First-principles data

According to r²SCAN, SrZnOTe (space group P6₃mc, hexagonal) has a mean electron mass of 0.22 m_e.
At the LMBJ level, ordered Si₀.₅Ge₀.₅O₂ (space group I-4, tetragonal) shows a mean electron mass of 0.75 m_e.
At the rVV10 level, BiInSe₃ (space group R3m, rhombohedral) (remark: doubtful) shows a mean electron mass of 0.21 m_e.
According to r²SCAN, Ga4Al2AsSb5 (space group C2) (-1% biaxial strain in the (001) plane) (remark: doubtful) has a mean electron mass of 0.16 m_e.
At the LDA level, ordered In₀.₆Al₀.₄P (space group R3m, rhombohedral) (remark: doubtful) shows a mean electron mass of 0.10 m_e.
At the LDA+U level, PbCdF₄ (space group P4/mmm, tetragonal) shows a mean electron mass of 0.46 m_e.
According to r²SCAN, Cd4Mg3S2Se5 (space group R3m) has a mean electron mass of 0.26 m_e.
According to HSE, ordered Ba₀.₅Sr₀.₅Se₀.₇₅Te₀.₂₅ (space group I4/mmm, tetragonal) (under an applied pressure of 8 GPa) has a mean electron mass of 0.34 m_e.